{"formula": "surface reaction HCOOH_ads → HCOO_ads + H_ads on Mo(110) with 10.7 × 10¹⁴ cm⁻² of preadsorbed O", "case": "periodic surface cell of 1.12 square nanometres", "xc": "rev-vdW-DF2", "remark": "this method missed its lab check on clean surfaces' barriers; the layer has a lower arrangement that the search missed; counts from the reactant's rearranged layer; the top may be too high, as its layer is in a higher form than the reactant's; any barrier to entering the layer is left out", "energy of the transition state relative to the gas-phase reactant [eV]": -0.13}
{"formula": "reaction Rh(C2H4)2(Cp)* → Rh(cyclo[CCHCHCHCH])(C2H4)2* + H* on Rh(111) precovered with 10.2 O per nm²", "case": "periodic surface cell of 1.57 square nanometres", "xc": "rev-vdW-DF2", "remark": "this method missed its lab check on clean surfaces' barriers; any barrier to entering the layer is left out", "energy of the transition state relative to the gas-phase reactant [eV]": -0.59}
{"formula": "Al(C2H5)3* → Al(C2H5)2* + C2H5* on Al-terminated θ-CuAl2(001) with 8.2 preadsorbed Cl atoms per nm²", "case": "periodic surface cell of 1.46 square nanometres", "xc": "RPBE//rev-vdW-DF2", "remark": "the surface itself rearranges; any barrier to entering the layer is left out", "energy of the transition state relative to the gas-phase reactant [eV]": 1.32}
{"formula": "CO2* → CO* + O* step on an Ru(0001) surface pre-dosed with 5.9 CO per nm²", "case": "periodic surface cell of 1.02 square nanometres", "xc": "optB88-vdW//rev-vdW-DF2", "remark": "the same calculation in rev-vdW-DF2 missed its lab check on clean surfaces' barriers; any barrier to entering the layer is left out", "energy of the transition state relative to the gas-phase reactant [eV]": -0.09}
{"formula": "cleavage of a bond to I in SiI3N(C(CH3)(NCH3))(CH3)* forming SiI2N(C(CH3)(NCH3))(CH3)* and I* on CsCl-type RuSi(110) terminated by a mixed Ru/Si layer", "xc": "rev-vdW-DF2", "remark": "this method missed its lab check", "energy of the transition state relative to the gas-phase reactant [eV]": -1.06}
{"formula": "O loss from CH3C(CH3)O* to give CH3CCH3* and O* on Si-terminated C49-TiSi2(021) (a axis shortest, b axis longest)", "xc": "r2SCAN+rVV10//rev-vdW-DF2", "remark": "the same calculation in rev-vdW-DF2 missed its lab check", "energy of the transition state relative to the gas-phase reactant [eV]": -1.05}
{"formula": "reaction Ni(EtCp)2* → Ni(EtCp)* + (EtCp)* on Al/Ni-terminated NiAl(110)", "xc": "RPBE//rev-vdW-DF2", "remark": "the saddle is mainly another motion than the bond's breaking", "energy of the transition state relative to the gas-phase reactant [eV]": 1.34}
{"formula": "elementary step SiCl2I2* → SiCl2I* + I* on the Si-terminated (210) surface of TiSi (cell with b < c < a)", "xc": "rev-vdW-DF2", "remark": "this method missed its lab check; the barrier may be too low, as DFT didn't follow the whole path; it probably has a faster way to split", "energy of the transition state relative to the gas-phase reactant [eV]": -2.04}
{"formula": "Ir(111): Ir(C2H4)2(acac)* -> Ir(C2H4)2* + acac*", "case": "acac: acetylacetonate", "xc": "RPBE//rev-vdW-DF2", "remark": "it probably has a faster way to split; DFT didn't follow the whole path", "energy of the transition state relative to the gas-phase reactant [eV]": 0.65}
{"formula": "Si2Cl6(ads) → SiCl2SiCl3(ads) + Cl(ads) on Si-terminated CoSi2(111)", "xc": "RPBE//rev-vdW-DF2", "energy of the transition state relative to the gas-phase reactant [eV]": 1.71}
{"formula": "SiI2(a) → SiI(a) + I(a) on the Si-terminated (112) face of the tetragonal polymorph of MoSi2", "xc": "optB88-vdW//rev-vdW-DF2", "remark": "the same calculation in rev-vdW-DF2 missed its lab check", "energy of the transition state relative to the gas-phase reactant [eV]": -2.31}
{"formula": "cyclo[C(CH2CH3)(SiH3)CHCHCHCH]* decomposition to adsorbed ethylcyclopentadienyl and SiH3* over Si-terminated NiSi2(111)", "xc": "RPBE//rev-vdW-DF2", "energy of the transition state relative to the gas-phase reactant [eV]": 1.13}